At the r2SCAN level, one incorporated water molecule, molecular or as an OH pair, in amorphous In-Ga-O with atomic ratio In:Ga = 2:1 (at a site beside a void where it rests at charge 0 as two hydroxyls, with O bonded to Ga at 2.05 Å, In at 2.15 Å, In at 2.35 Å, and O bonded to Ga at 2.10 Å, In at 2.13 Å, In at 2.23 Å, Fermi level at the conduction band minimum, against water vapour) (remark: a learned potential made the glass; not checked against measurements, and a related check on crystals missed; without dispersion; one site in one model) shows a charged-state formation energy (q = 0) of -0.82 eV.